formula & symmetry & system & theory & remark & result \\
\hline
bare Si(100), with buckled dimers (p(2×2)) & - & one impact of a neutral 25 eV H atom, incident along the normal, aimed at a point 0.1 Å from the highest Si atom, on a line that passes 0.10 Å from Si at the top and 1.82 Å from Si 1.4 Å below the top, slab at 0 K & r2SCAN molecular dynamics & the pseudopotentials make the closest collision's repulsion too low; one trajectory, not a mean & max. H depth relative to the highest host atom (positive below, negative above) -0.63 Å; distance of closest approach between the projectile and any Si atom 0.65 Å; energy of the most energetic Si recoil in the target 3.64 eV \\
reaction [HfF(OH)$_{5}$]²⁻ + HF ⇌ [HfF$_{2}$(OH)$_{4}$]²⁻ + H$_{2}$O in aqueous solution & - & - & PBE0-D3(BJ)/SMD//B3LYP-D4 with no outer waters & not checked against measurements, and ωB97M-V/SMD's mean absolute error on binding constants is 8.1 log units & log K at 25 °C 13.5 \\
bare (0001) β-Si$_{3}$N$_{4}$ & - & C atom (in C2H6N; bonded to 3 H and N; one of 2 alike) of the adsorbed product of the step SiMe3(NMe2) → SiMe3* + NMe2*, surface coverage 0.67 nm⁻² & r2SCAN on r2SCAN+rVV10 geometries & the surface is metastable, as it has a lower form; the product may have lower forms & Q$_{Bader}$ of C (ground state) 0.37 e; Bader charge on C in the core-hole state, including the charge of the hole -0.76 e; ΔN$_{Bader}$ of the adsorbate (core-hole state minus ground state, overestimates charge transfer) 0.14; spread of initial-state C 1s binding-energy shifts over like sites (maximum minus minimum) 0.22 eV \\
Al & Fm-3m & Cu-Ti pair (Cu on Al's site and Ti on Al's site), 108-site supercell & r²SCAN & this method missed its lab check on indium's pairs in Cu and Ag; may not be converged with the k-mesh & binding energy E$_{b}$ in the most energetically favorable arrangement identified (positive values indicate attraction) 0.033 eV \\
fluorinated wurtzite-phase ZnO(10-10) in a rearranged configuration carrying F, with O atoms replaced at an areal density of 3.0 nm⁻², each by 2 F & - & surface area of 1.34 nm² per cell & HSE06//r2SCAN+rVV10 & a rebuilt layer, which a real surface needn't reach & change in the vacuum level from the unmodified surface, with potentials aligned deep in the slab 0.12 eV \\
Mo(110), with half a layer of O in threefold hollows (2×1) & - & C atom (in CH3; bonded to 3 H, and to 3 Mo of the surface) of reacted GaMe3 (split into C2H6Ga (on O) and CH3 (on Mo)), coverage 0.89 per nm² & PBEsol ΔSCF on r2SCAN+rVV10 geometries & not checked against measurements; other products may be lower & C 1s CLS (ref.: C bonded to 3 H and Ga in GaMe3 gas, WF of adsorbate-free surface added) -0.61 eV \\
tetragonal (P42/nmc) ZrO2 with Mg on 3.12% of the cation sites and Nb on 6.25% of the cation sites & - & stress-free, one quasi-random Zr29Nb2MgO64 cell & GGA-PBEsol & not checked against measurements & theoretical band-gap energy (counting any defect levels) 3.5 eV \\
amorphous SiO2 with 4.1 OH per nm² & - & acetylacetone (enol) adsorbed, 1.45 nm² cell & transition-state theory on ωB97M-V//r2SCAN+rVV10 & not checked against measurements; one patch of a glass that a learned potential made; the slab has a lower form & activation energy of non-dissociative desorption at 250 °C (Arrhenius) 1.05 eV; log10 of the molecular desorption rate constant in s⁻¹ at 150 °C 5.5; log10 of the molecular desorption rate constant in s⁻¹ at 250 °C 7.9; log10 of the molecular desorption rate constant in s⁻¹ at 350 °C 9.6; log10 of the molecular desorption rate constant in s⁻¹ at 450 °C 10.7 \\